With DFT-r2SCAN, we obtain for interstitial C in MgO (space group Fm-3m) (neutral, 2 unpaired electrons) a dNN(C–O) of 1.30 angstrom, a spring constant for stretching between carbon and the closest oxygen atom of 53.0 eV/Å², a C-Mg bond length (3 nearest Mg atoms) of 2.05 angstrom and a C–Mg bond-stretching stiffness for each of the 3 Mg atoms closest to C of 8.4 eV/Å². Calculations on C_Hf in baddeleyite-type HfO2 (charge state 0, optimized geometry with off-center C, similar to an interstitial-vacancy complex) with DFT-PBEsol yield a C–O distance (7th nearest O among the neighbors of C and of its original site) of 3.27 angstrom, a C–O stretching force constant for the 7th nearest O among the neighbors of C and of its initial site of -0.6 eV/Å², a C–O distance (8th nearest O among the neighbors of C and of its original site) of 3.30 angstrom and a C–O stretching force constant for the 8th nearest O among the neighbors of C and of its initial site of -0.6 eV/Å². With DFT-PBEsol, we obtain for C_O in corundum-type Ga2O3 (relaxed off-site C, interstitial–vacancy-like configuration, defect charge +4) a d(C–O) for the 2 closest O neighboring C or its starting site of 1.32 angstrom, a k_stretch(C–O) for the 2 nearest O neighbouring C or its starting site of 28.8 eV/Å², a d(C–Ga) for the 2 closest Ga neighboring C or its starting site of 2.82 angstrom, a k_stretch(C–Ga) for the 2 nearest Ga neighbouring C or its starting site of 0.1 eV/Å², a C–Ga distance (3rd to 4th nearest Ga among the neighbors of C and of its initial site) of 3.02 angstrom and a stretching constant k(C–Ga) for the 3rd–4th nearest Ga among atoms neighboring C or its starting site of 0.4 eV/Å². Calculations on C on In's site in bixbyite In2O3 (space group Ia-3) (C2-symmetric In site, charge +1, C relaxed off the site, like an interstitial beside a vacancy) with DFT-HSE06 yield a closest C···O contact distance among O atoms adjacent to C or to its site before relaxation of 1.27 angstrom, a C–O distance for the 2nd nearest O atom among the neighbors of C and of its initial site of 1.30 angstrom, a C–O distance for the 3rd nearest O atom among the neighbors of C and of its initial site of 1.31 angstrom, a length of the 4th to 5th shortest C···O contacts among O atoms neighboring C or its site before relaxation of 3.13 angstrom and a C–O distance (6th nearest O among the neighbors of C and of its original site) of 3.45 angstrom. With DFT-r2SCAN, we obtain for C_Zr in monoclinic ZrO2 (charge state 0, optimized geometry with off-center C, similar to an interstitial-vacancy complex) a d(C–O) for the 2 closest O neighboring C or its starting site of 1.28 angstrom, a k_stretch(C–O) for the 2 nearest O neighbouring C or its starting site of 36.8 eV/Å², a C–O distance for the 3rd nearest O atom among the neighbors of C and of its initial site of 1.31 angstrom, a C–O bond-stretching force constant (3rd closest O atom among the neighbours of C and of its original site) of 29.0 eV/Å², a C–O distance (4th nearest O among the neighbors of C and of its original site) of 2.58 angstrom and a C–O stretching force constant for the 4th nearest O among the neighbors of C and of its initial site of -0.2 eV/Å².